Calculations on the reaction AlI3* → AlI2* + I* on Al/Rh-terminated RhAl(110) precovered with 3.0 CH2CHCH2 per nm² (1.01 nm² cell) with harmonic transition-state theory on RPBE//rev-vdW-DF2 (remark: no saddle, and the path may rise further; may be too fast, as any rise to the separated fragments isn't counted) yield a base-10 logarithm of the forward reaction rate constant in s⁻¹ at 200 °C of 2.6, a base-10 logarithm of the forward reaction rate constant in s⁻¹ at 300 °C of 4.3, a base-10 logarithm of the forward reaction rate constant in s⁻¹ at 400 °C of 5.5 and a log10(reaction probability per collision from the gas) at 300 °C, site blocking by the layer ignored of -10.5. With harmonic transition-state theory on rev-vdW-DF2, we obtain for the reaction MoHCp(CO)3* → MoH(CO)3* + (Cp)* on Mo(110) precovered with 11.4 O per nm² (periodic surface cell of 1.75 square nanometres) (remark: this method missed its lab check on clean surfaces' barriers; a bond is so stretched that an adsorbate may be little more than its pieces; it may split as it lands; the layer has a lower arrangement that the search missed; the barrier may be far too high, as the path may not begin at the reactant's lowest pose; the layer rearranges into a higher form than its reference, and a lower one may exist; DFT didn't follow the whole path; may be too fast, as any rise to the separated fragments isn't counted) a base-10 logarithm of the forward reaction rate constant in s⁻¹ at 200 °C of -31.1, a base-10 logarithm of the forward reaction rate constant in s⁻¹ at 300 °C of -23.3 and a base-10 logarithm of the forward reaction rate constant in s⁻¹ at 400 °C of -17.8. Calculations on the dissociation of adsorbed CH3CH2OH into CH2CH2OH* and H* on Ru(0001) bearing 1.3 hexafluoroacetylacetonate per nm² (1.59 nm² cell, hfac: hexafluoroacetylacetonate) with harmonic transition-state theory on optB88-vdW//rev-vdW-DF2 (remark: the same calculation in rev-vdW-DF2 missed its lab check on clean surfaces' barriers) yield a base-10 logarithm of the forward reaction rate constant in s⁻¹ at 200 °C of 4.3, a base-10 logarithm of the forward reaction rate constant in s⁻¹ at 300 °C of 5.7, a base-10 logarithm of the forward reaction rate constant in s⁻¹ at 400 °C of 6.7 and a lg(k_rev/s⁻¹) at 300 °C, site-normalised, unit coverages of 5.8. With harmonic transition-state theory on optB88-vdW//rev-vdW-DF2, we obtain for the reaction NbBr5* + Si* → NbBr4* + SiBr* on Si-terminated NbSi2(10-12) precovered with 13.7 Si per nm² (1.53 nm² cell) (remark: the same calculation in rev-vdW-DF2 missed its lab check on clean surfaces' barriers; the surface itself rearranges; the layer has a lower arrangement that the search missed; may be too fast, as any rise to the separated fragments isn't counted) a base-10 logarithm of the per-site forward rate constant in s⁻¹ at 200 °C and unit coverages of 6.5, a base-10 logarithm of the per-site forward rate constant in s⁻¹ at 300 °C and unit coverages of 7.7 and a base-10 logarithm of the per-site forward rate constant in s⁻¹ at 400 °C and unit coverages of 8.5. Calculations on CH2CHCH* → CH2CHC* + H* on Pt(111) with harmonic transition-state theory on optB88-vdW//rev-vdW-DF2 (remark: the same calculation in rev-vdW-DF2 missed its lab check on barriers) yield a base-10 logarithm of the forward reaction rate constant in s⁻¹ at 200 °C of 8.0, a base-10 logarithm of the forward reaction rate constant in s⁻¹ at 300 °C of 8.9, a base-10 logarithm of the forward reaction rate constant in s⁻¹ at 400 °C of 9.6 and a lg(k_rev/s⁻¹) at 300 °C, site-normalised, unit coverages of 7.6. Calculations on the reaction [CH3][N]1[SiH]2[N]([CH3])[C]12[CH3]* → cyclo[C(CH3)N(CH3)SiHN(CH3)]* on Ni/Si-terminated NiSi(010) (axes b < a < c) with harmonic transition-state theory on optB88-vdW//rev-vdW-DF2 (remark: the same calculation in rev-vdW-DF2 missed its lab check on barriers; a pose with a barely broken bond is lower; it probably has a faster way to split; an earlier saddle may be higher; further bonds break past the saddle) yield a base-10 logarithm of the forward reaction rate constant in s⁻¹ at 200 °C of 12.7, a base-10 logarithm of the forward reaction rate constant in s⁻¹ at 300 °C of 12.7 and a base-10 logarithm of the forward reaction rate constant in s⁻¹ at 400 °C of 12.8. Calculations on C–O bond scission in cyclo[CH(O)CHCHCHCH]* to give C5H5* and O* on Ir(100) with harmonic transition-state theory on RPBE//rev-vdW-DF2 yield a base-10 logarithm of the forward reaction rate constant in s⁻¹ at 200 °C of 7.0, a base-10 logarithm of the forward reaction rate constant in s⁻¹ at 300 °C of 8.1, a base-10 logarithm of the forward reaction rate constant in s⁻¹ at 400 °C of 8.9 and a lg(k_rev/s⁻¹) at 300 °C, site-normalised, unit coverages of -0.4. Calculations on AlH(CH3)2Cl* + RuCl3* → Al(CH3)2Cl* + RuHCl3* on RuAl(110) (Al/Ru termination) with harmonic transition-state theory on RPBE//rev-vdW-DF2 (remark: an earlier saddle may be higher) yield a base-10 logarithm of the per-site forward rate constant in s⁻¹ at 200 °C and unit coverages of 11.5, a base-10 logarithm of the per-site forward rate constant in s⁻¹ at 300 °C and unit coverages of 11.4, a base-10 logarithm of the per-site forward rate constant in s⁻¹ at 400 °C and unit coverages of 11.4 and a lg(k_rev/s⁻¹) at 300 °C, site-normalised, unit coverages of 4.1. Calculations on CO2* → CO* + O* on Al/Cu-terminated η2-CuAl(001) (axes b < c < a) with harmonic transition-state theory on rev-vdW-DF2 (remark: this method missed its lab check on barriers) yield a base-10 logarithm of the forward reaction rate constant in s⁻¹ at 200 °C of 4.9, a base-10 logarithm of the forward reaction rate constant in s⁻¹ at 300 °C of 6.4, a base-10 logarithm of the forward reaction rate constant in s⁻¹ at 400 °C of 7.5, a lg(k_rev/s⁻¹) at 300 °C, site-normalised, unit coverages of 6.9 and a log10 of the reaction probability per gas-surface collision at 300 °C of 0.0. Calculations on Si3H8* → SiH3SiH2SiH2* + H* over Si-terminated CoSi2(111) in the presence of 6.3 CH2CHCH2 per nm² (periodic surface cell of 1.12 square nanometres) with harmonic transition-state theory on optB88-vdW//rev-vdW-DF2 (remark: the same calculation in rev-vdW-DF2 missed its lab check on clean surfaces' barriers; the surface itself rearranges; the barrier may be too high, as the path starts above the reactants' lowest state; the layer rearranges into a higher form than its reference, and a lower one may exist; the search may have missed a lower arrangement of the layer; a lower path may have been missed; only an estimate, as no saddle converged) yield a base-10 logarithm of the forward reaction rate constant in s⁻¹ at 200 °C of -3.4, a base-10 logarithm of the forward reaction rate constant in s⁻¹ at 300 °C of -0.8 and a base-10 logarithm of the forward reaction rate constant in s⁻¹ at 400 °C of 0.9. With harmonic transition-state theory on r2SCAN+rVV10//rev-vdW-DF2, we obtain for the reaction Al(hfac)Cl2* → Al(hfac)Cl* + Cl* on Al/Cu-terminated θ-CuAl2(101) (hfac: hexafluoroacetylacetonate) (remark: the same calculation in rev-vdW-DF2 missed its lab check on barriers; the surface itself rearranges; an earlier saddle may be higher) a base-10 logarithm of the forward reaction rate constant in s⁻¹ at 200 °C of 11.4, a base-10 logarithm of the forward reaction rate constant in s⁻¹ at 300 °C of 11.6 and a base-10 logarithm of the forward reaction rate constant in s⁻¹ at 400 °C of 11.8. With harmonic transition-state theory on RPBE//rev-vdW-DF2, we obtain for the dissociation of adsorbed SiH3CH3 into adsorbed SiH2CH3 and H on the Si-terminated C54-TiSi2(111) surface precovered with 1.7 C6H6/nm² (periodic surface cell of 1.82 square nanometres) (remark: an adsorbed state may be short-lived; the reactant is unbound in this method, so this means little) a base-10 logarithm of the forward reaction rate constant in s⁻¹ at 200 °C of 10.7, a base-10 logarithm of the forward reaction rate constant in s⁻¹ at 300 °C of 11.0 and a base-10 logarithm of the forward reaction rate constant in s⁻¹ at 400 °C of 11.2. Calculations on the elementary step SiCl3I* + * → SiCl2I* + Cl* on Mo5Si3(110) with Si termination with harmonic transition-state theory on RPBE//rev-vdW-DF2 (remark: DFT didn't follow the whole path; the reactant is unbound in this method, so this means little) yield a base-10 logarithm of the forward reaction rate constant in s⁻¹ at 200 °C of 9.6, a base-10 logarithm of the forward reaction rate constant in s⁻¹ at 300 °C of 10.1 and a base-10 logarithm of the forward reaction rate constant in s⁻¹ at 400 °C of 10.5. Calculations on the reaction Hf(cyclo[CCHCHCHCH])CpCl* → HfCpCl* + cyclo[CCHCHCHCH]* on Hf/N-terminated HfN(100) with harmonic transition-state theory on r2SCAN+rVV10//rev-vdW-DF2 (remark: the same calculation in rev-vdW-DF2 missed its lab check on barriers) yield a base-10 logarithm of the forward reaction rate constant in s⁻¹ at 200 °C of 0.3, a base-10 logarithm of the forward reaction rate constant in s⁻¹ at 300 °C of 2.4, a base-10 logarithm of the forward reaction rate constant in s⁻¹ at 400 °C of 3.9 and a lg(k_rev/s⁻¹) at 300 °C, site-normalised, unit coverages of 7.9. With harmonic transition-state theory on r2SCAN+rVV10//rev-vdW-DF2, we obtain for the reaction Mo(N(CH3)2)2N* → Mo(N(CH3)2)2* + N* on Mo/N-terminated β-Mo2N(001) (remark: the same calculation in rev-vdW-DF2 missed its lab check on barriers) a base-10 logarithm of the forward reaction rate constant in s⁻¹ at 200 °C of -2.6, a base-10 logarithm of the forward reaction rate constant in s⁻¹ at 300 °C of 0.2, a base-10 logarithm of the forward reaction rate constant in s⁻¹ at 400 °C of 2.2 and a lg(k_rev/s⁻¹) at 300 °C, site-normalised, unit coverages of 2.2. With harmonic transition-state theory on RPBE//rev-vdW-DF2, we obtain for the reaction Rh(cod)* + O* → Rh(cyclo[CCH2CH2CHCHCH2CH2CH])* + OH* on Rh(100) (cod: 1,5-cyclooctadiene) a base-10 logarithm of the per-site forward rate constant in s⁻¹ at 200 °C and unit coverages of 2.0, a base-10 logarithm of the per-site forward rate constant in s⁻¹ at 300 °C and unit coverages of 3.8, a base-10 logarithm of the per-site forward rate constant in s⁻¹ at 400 °C and unit coverages of 5.0 and a lg(k_rev/s⁻¹) at 300 °C, site-normalised, unit coverages of 6.3. With harmonic transition-state theory on RPBE//rev-vdW-DF2, we obtain for the reaction Ni(iPr-dad)2* → Ni(iPr-dad)* + iPr-dad* on Al/Ni-terminated NiAl(110) precovered with 1.8 CH3CH(CH2)CH3 per nm² (1.64 nm² cell, iPr-dad: 1,4-diisopropyl-1,4-diazabutadiene) (remark: DFT didn't follow the whole path; may be too fast, as any rise to the separated fragments isn't counted; the reactant is unbound in this method, so this means little) a base-10 logarithm of the forward reaction rate constant in s⁻¹ at 200 °C of -14.7, a base-10 logarithm of the forward reaction rate constant in s⁻¹ at 300 °C of -10.3 and a base-10 logarithm of the forward reaction rate constant in s⁻¹ at 400 °C of -7.2. Calculations on the reaction cyclo[CCHCHCHCH]* → CHCHCHCHC* on Si-terminated hexagonal MoSi2(10-11) with harmonic transition-state theory on rev-vdW-DF2 (remark: this method missed its lab check on barriers) yield a base-10 logarithm of the forward reaction rate constant in s⁻¹ at 200 °C of 0.9, a base-10 logarithm of the forward reaction rate constant in s⁻¹ at 300 °C of 3.0, a base-10 logarithm of the forward reaction rate constant in s⁻¹ at 400 °C of 4.4 and a log10 of the reverse rate constant in s⁻¹ at 300 °C of 1.1. With harmonic transition-state theory on rev-vdW-DF2, we obtain for the reaction Ta(NH3)Cp(CO)4* → TaCp(CO)4* + NH3* on N-terminated ε-TaN(10-11) (remark: this method missed its lab check on barriers) a base-10 logarithm of the forward reaction rate constant in s⁻¹ at 200 °C of 5.9, a base-10 logarithm of the forward reaction rate constant in s⁻¹ at 300 °C of 7.3, a base-10 logarithm of the forward reaction rate constant in s⁻¹ at 400 °C of 8.2 and a lg(k_rev/s⁻¹) at 300 °C, site-normalised, unit coverages of -2.8. Calculations on the dissociation step Al(C2H5)3(ad) → Al(C2H5)2(ad) + C2H5(ad) on Al/Co-terminated CoAl(110) precovered with 17.6 × 10¹⁴ Co atoms/cm² (periodic surface cell of 0.91 square nanometres) with harmonic transition-state theory on RPBE//rev-vdW-DF2 (remark: may include the slab's own magnetism; an adsorbed state may be short-lived; it may split as it lands; the barrier may be far too high, as the path may not begin at the reactant's lowest pose; the barrier may be far too high, as the top wasn't joined to the reactant; the barrier may be too low, as DFT didn't follow the whole path; no saddle, as the path falls straight to the products; may be too fast, as any rise to the separated fragments isn't counted) yield a base-10 logarithm of the forward reaction rate constant in s⁻¹ at 200 °C of -4.1, a base-10 logarithm of the forward reaction rate constant in s⁻¹ at 300 °C of -1.4 and a base-10 logarithm of the forward reaction rate constant in s⁻¹ at 400 °C of 0.4. Calculations on the dissociation of adsorbed IrF6 into adsorbed IrF5 and F on CH3-precovered Al/Ir-terminated IrAl(110) (6.8 CH3/nm²) (periodic surface cell of 1.02 square nanometres) with harmonic transition-state theory on r2SCAN+rVV10//rev-vdW-DF2 (remark: the same calculation in rev-vdW-DF2 missed its lab check on clean surfaces' barriers; an adsorbed state may be short-lived; the saddle has no imaginary mode on a rigid slab; may be too fast, as any rise to the separated fragments isn't counted) yield a base-10 logarithm of the forward reaction rate constant in s⁻¹ at 200 °C of 12.4, a base-10 logarithm of the forward reaction rate constant in s⁻¹ at 300 °C of 12.6 and a base-10 logarithm of the forward reaction rate constant in s⁻¹ at 400 °C of 12.6. With harmonic transition-state theory on optB88-vdW//rev-vdW-DF2, we obtain for Si2Cl6* dissociation into SiCl2SiCl3* and Cl* on Si-terminated TaSi2(10-12) with 5.2 preadsorbed I atoms per nm² (periodic surface cell of 1.53 square nanometres) (remark: the same calculation in rev-vdW-DF2 missed its lab check on clean surfaces' barriers; the saddle has no imaginary mode on a rigid slab; may be too fast, as any rise to the separated fragments isn't counted) a base-10 logarithm of the forward reaction rate constant in s⁻¹ at 200 °C of -3.3, a base-10 logarithm of the forward reaction rate constant in s⁻¹ at 300 °C of -0.7, a base-10 logarithm of the forward reaction rate constant in s⁻¹ at 400 °C of 1.1 and a log10(reaction probability per collision from the gas) at 300 °C, site blocking by the layer ignored of -11.3. Calculations on I elimination from adsorbed SiF3I to adsorbed SiF3 on Si-terminated ZrSi2(021) (lattice axes c < a < b) with harmonic transition-state theory on rev-vdW-DF2 (remark: this method missed its lab check on barriers; the saddle is mainly another motion than the bond's breaking) yield a base-10 logarithm of the forward reaction rate constant in s⁻¹ at 200 °C of 11.0, a base-10 logarithm of the forward reaction rate constant in s⁻¹ at 300 °C of 11.2, a base-10 logarithm of the forward reaction rate constant in s⁻¹ at 400 °C of 11.3, a lg(k_rev/s⁻¹) at 300 °C, site-normalised, unit coverages of -3.9 and a log10 of the reaction probability per gas-surface collision at 300 °C of -1.7. With harmonic transition-state theory on optB88-vdW//rev-vdW-DF2, we obtain for the reaction Zr(CH3CH(CH2)CH3)CpCl2* + H* → ZrCpCl2* + CH3CH(CH3)CH3* on Al-terminated D023-ZrAl3(110) (remark: the same calculation in rev-vdW-DF2 missed its lab check on barriers) a base-10 logarithm of the per-site forward rate constant in s⁻¹ at 200 °C and unit coverages of 6.3, a base-10 logarithm of the per-site forward rate constant in s⁻¹ at 300 °C and unit coverages of 7.5, a base-10 logarithm of the per-site forward rate constant in s⁻¹ at 400 °C and unit coverages of 8.4 and a lg(k_rev/s⁻¹) at 300 °C, site-normalised, unit coverages of -2.1.